{"formula": "amorphous SiO2 with 4.1 OH/nm²", "case": "reaction O-H* + RuCpEt(CO)2 → O-RuEt(CO)2* + CpH (RuCpEt(CO)2 = dicarbonyl(cyclopentadienyl)(ethyl)ruthenium) at a full inhibitor layer of bis(dimethylamino)dimethylsilane (bound by SiMe2(NMe2)2 + H* → SiC4H12N* + C2H7N; 2.1 per nm²), less one molecule per cell,, 1.45 nm² periodic slab model", "xc": "HSE06-D3(BJ)//r2SCAN+rVV10", "remark": "not checked against measurements; one patch of a glass that a learned potential made; the reference layer relaxed to a lower form; the slab has a lower form", "transition-state energy relative to the separated reactants [eV]": 1.49, "activation barrier relative to the adsorbed state [eV]": 2.33, "inhibitor-induced shift in transition-state energy (inhibited minus uninhibited surface, each at its best site) [eV]": 1.02, "reaction energy from the separated reactants to the adsorbed products [eV]": 0.99, "E(separated products) − E(separated reactants) [eV]": 0.70}
{"formula": "bare TiN(100)", "case": "reaction Ru(cymene)(chd) → Ru(chd)* + cymene* (Ru(cymene)(chd) = (1,3-cyclohexadiene)(p-cymene)ruthenium) at a full inhibitor layer of acetylacetone (enol) (bound by Hacac → C5H7O2* + ½ H2; 3.4 per nm²), less one molecule per cell,, 1.78 nm² cell", "xc": "rev-vdW-DF2//r2SCAN+rVV10", "remark": "not checked against measurements; from a constrained structure, not a true saddle", "transition-state energy relative to the separated reactants [eV]": 4.89, "inhibitor-induced shift in transition-state energy (inhibited minus uninhibited surface, each at its best site) [eV]": 4.86}
{"formula": "amorphous Al2O3 with 7.2 OH per nm²", "case": "reaction O-H* + MoCl5 → O-MoCl4* + HCl at a full inhibitor layer of 1,2-ethanedithiol (bound by ethanedithiol + OH* → C2H5S2* + H2O; 2.7 per nm²), 1.11 nm² cell", "xc": "rev-vdW-DF2//r2SCAN+rVV10", "remark": "not checked against measurements; an unconfirmed saddle; one patch of a glass that a learned potential made; the slab has a lower form", "transition-state energy relative to the separated reactants [eV]": 0.53, "inhibitor-induced shift in transition-state energy (inhibited minus uninhibited surface, each at its best site) [eV]": 1.54}
{"formula": "bare Cu(111) surface", "case": "reaction Ru(dmpd)2 → Ru(dmpd)* + dmpd* (Ru(dmpd)2 = bis(2,4-dimethylpentadienyl)ruthenium) at a full inhibitor layer of butanethiol (bound by BuSH → C4H9S* + ½ H2; 6.1 per nm²), less one molecule per cell,, 1.48 nm² periodic slab model", "xc": "rev-vdW-DF2//r2SCAN+rVV10", "remark": "not checked against measurements; a surface atom is drawn up, over an unknown barrier; from a constrained structure, not a true saddle; its electronic state is in doubt", "transition-state energy relative to the separated reactants [eV]": 4.55, "activation barrier relative to the adsorbed state [eV]": 5.08, "inhibitor-induced shift in transition-state energy (inhibited minus uninhibited surface, each at its best site) [eV]": 3.65}